DFT (LDA) predicts that 3R-stacked bilayer MoS2 (AbA BcB) (planes listed from the bottom, A/B/C for anions, doped via symmetric top and back gates, Fermi-Dirac smearing of 300 K, atomic coordinates frozen) (remark: not checked against measurements) has a carrier density in layer 1 from the bottom normalized to the total of 0.3×10¹³ electrons/cm² of 0.62, a carrier density in layer 2 from the bottom normalized to the total of 0.3×10¹³ electrons/cm² of 0.38, a carrier density in layer 1 from the bottom normalized to the total of 1×10¹³ electrons/cm² of 0.61, a carrier density in layer 2 from the bottom normalized to the total of 1×10¹³ electrons/cm² of 0.39, a carrier density in layer 1 from the bottom normalized to the total of 3×10¹³ electrons/cm² of 0.59 and a carrier density in layer 2 from the bottom normalized to the total of 3×10¹³ electrons/cm² of 0.41.

rev-vdW-DF2 with spin-orbit coupling gives the SWSe/SeWS bilayer of Janus WSSe in the AbA BcB configuration (planes listed from the bottom, A/B/C for anions, doped via symmetric top and back gates, Fermi-Dirac smearing of 300 K, atomic coordinates frozen) (remark: not checked against measurements) a carrier density in layer 1 from the bottom normalized to the total of 0.3×10¹³ electrons/cm² of 0.58, a carrier density in layer 2 from the bottom normalized to the total of 0.3×10¹³ electrons/cm² of 0.42, a carrier density in layer 1 from the bottom normalized to the total of 1×10¹³ electrons/cm² of 0.57, a carrier density in layer 2 from the bottom normalized to the total of 1×10¹³ electrons/cm² of 0.43, a carrier density in layer 1 from the bottom normalized to the total of 3×10¹³ electrons/cm² of 0.56 and a carrier density in layer 2 from the bottom normalized to the total of 3×10¹³ electrons/cm² of 0.44.

r2SCAN+rVV10 gives a parallel bilayer of MoSe2 in AbA BcB stacking (sites lettered from the bottom, anions in capitals, doped by two symmetric gates, carriers at 300 K, atoms held fixed) (remark: not checked against measurements) a carrier density in layer 1 from the bottom normalized to the total of 0.3×10¹³ electrons/cm² of 0.66, a carrier density in layer 2 from the bottom normalized to the total of 0.3×10¹³ electrons/cm² of 0.34, a carrier density in layer 1 from the bottom normalized to the total of 1×10¹³ electrons/cm² of 0.61, a carrier density in layer 2 from the bottom normalized to the total of 1×10¹³ electrons/cm² of 0.39, a carrier density in layer 1 from the bottom normalized to the total of 3×10¹³ electrons/cm² of 0.56 and a carrier density in layer 2 from the bottom normalized to the total of 3×10¹³ electrons/cm² of 0.44.

rev-vdW-DF2 gives a 4-layer stack of WSe2 in AbA BcB AbA BcB stacking (sites lettered from the bottom, anions in capitals, doped by two symmetric gates, carriers at 300 K, atoms held fixed) (remark: not checked against measurements) a carrier density in layer 1 from the bottom normalized to the total of 0.3×10¹³ electrons/cm² of 0.17, a carrier density in layer 2 from the bottom normalized to the total of 0.3×10¹³ electrons/cm² of 0.30, a carrier density in layer 3 from the bottom normalized to the total of 0.3×10¹³ electrons/cm² of 0.39, a carrier density in layer 4 from the bottom normalized to the total of 0.3×10¹³ electrons/cm² of 0.15, a carrier density in layer 1 from the bottom normalized to the total of 1×10¹³ electrons/cm² of 0.19 and a carrier density in layer 2 from the bottom normalized to the total of 1×10¹³ electrons/cm² of 0.29.

r2SCAN+rVV10 predicts that a 4-layer stack of H-MoTe2 in AbA BcB CaC AbA stacking (planes listed from the bottom, A/B/C for anions, doped via symmetric top and back gates, Fermi-Dirac smearing of 300 K, atomic coordinates frozen) (remark: not checked against measurements) has a carrier density in layer 1 from the bottom normalized to the total of 0.3×10¹³ electrons/cm² of 0.41, a carrier density in layer 2 from the bottom normalized to the total of 0.3×10¹³ electrons/cm² of 0.36, a carrier density in layer 3 from the bottom normalized to the total of 0.3×10¹³ electrons/cm² of 0.18, a carrier density in layer 4 from the bottom normalized to the total of 0.3×10¹³ electrons/cm² of 0.05, a carrier density in layer 1 from the bottom normalized to the total of 1×10¹³ electrons/cm² of 0.39 and a carrier density in layer 2 from the bottom normalized to the total of 1×10¹³ electrons/cm² of 0.32.

r2SCAN+rVV10 gives a MoS2 monolayer covered by a parallel-oriented WS2 monolayer in AbA CaC registry (site letters run upward, anions uppercase, layers constrained to equal in-plane lattice constants, doped between two symmetric gate electrodes, Fermi statistics at 300 K, nuclei fixed) (remark: not checked against measurements) a carrier density in layer 1 from the bottom normalized to the total of 0.3×10¹³ electrons/cm² of 1, a carrier density in layer 2 from the bottom normalized to the total of 0.3×10¹³ electrons/cm² of 0.00, a carrier density in layer 1 from the bottom normalized to the total of 1×10¹³ electrons/cm² of 1, a carrier density in layer 2 from the bottom normalized to the total of 1×10¹³ electrons/cm² of 0.00, a carrier density in layer 1 from the bottom normalized to the total of 3×10¹³ electrons/cm² of 0.89 and a carrier density in layer 2 from the bottom normalized to the total of 3×10¹³ electrons/cm² of 0.11.